DFT results

Nb6SI9 [P-1] by r2SCAN+rVV10 => ΔEf -0.69 eV per atom
orthorhombic BaCo2Ge2 [Fddd] by r2SCAN meta-GGA => 11 component of the elastic stiffness tensor in Voigt notation 100 GPa, 12 component of the elastic stiffness tensor in Voigt notation 39.7 GPa, 13 component of the elastic stiffness tensor in Voigt notation 62.3 GPa, 22 component of the elastic stiffness tensor in Voigt notation 147 GPa, 23 component of the elastic stiffness tensor in Voigt notation 60.2 GPa, 33 component of the elastic stiffness tensor in Voigt notation 125 GPa
monoclinic Gd5O4(TeO3)2Cl3 [C2/m] by HSE06 hybrid DFT => calculated minimum vertical gap between the valence and conduction bands 4.98 eV, calculated SOC-corrected band gap 4.79 eV
AgCuZrSe3 [P21/m] by r2SCAN meta-GGA => average QTAIM charge of Ag 0.43 e, average QTAIM charge of Cu 0.32 e, average QTAIM charge of Zr 1.99 e, average QTAIM charge of Se -0.92 e
cubic ScTaFe4 [F-43m] by r2SCAN meta-GGA => atomic volume 13.9 Å³/atom
monoclinic C13H13NO2S [P21] by r2SCAN+rVV10 => ΔEf -0.11 eV per atom
orthorhombic SrZrBi3 [Pbcm] by r2SCAN+rVV10 => electronic density of states N(EF) with SO coupling 0.54 per eV per atom
tetragonal Sr2Ag2TeSF2 [P4mm] by r2SCAN meta-GGA => K0 58 GPa
tetragonal Ni5ZnS [P4/mmm] by r2SCAN meta-GGA => ε″ (interband, 0.5 eV) 32, ε″ (interband, 0.75 eV) 74, ε″ (interband, 1 eV) 79, ε″ (interband, 1.25 eV) 59, ε″ (interband, 1.5 eV) 39, ε″ (interband, 2 eV) 20
Ni2NbAl [Fm-3m] by r2SCAN meta-GGA => 11 component of the elastic stiffness tensor in Voigt notation 242 GPa, 12 component of the elastic stiffness tensor in Voigt notation 178 GPa, 44 component of the elastic stiffness tensor in Voigt notation 93.3 GPa
rutile vanadium dioxide [P42/mnm] by r2SCAN+U => average Bader volume of V 6.9 Å³, average Bader volume of O 11.4 Å³
monoclinic Sc2Br2Cl [C2/m] by r2SCAN+rVV10 => nearest-neighbour Sc–Cl distance 2.50 angstrom, nearest-neighbour Sc–Br distance 2.64 angstrom